MnPd12Bi3 (P4/mmm) / r2SCAN / energy of formation: -0.27 eV/atom
monoclinic Y2RuGe2 (C2/m), pair: Ge Ru / PET-OMATPES scaled to r²SCAN, in a cluster expansion on structures that the potential relaxed and DFT didn't (remark: or higher) / disordering temperature by a learned potential's cluster expansion, scaled to DFT: 4000 K / temperature of full disorder by a learned potential's cluster expansion, scaled to DFT: 4000 K
monoclinic Hg2Ge2AsP3 (C2) / r²SCAN+rVV10 / volume: 22.8 Å³/atom
monoclinic Pd2AsSe (P21/c) / anisotropic Eliashberg theory in r²SCAN / superconducting temperature by anisotropic Eliashberg theory in r2SCAN: 3.4 K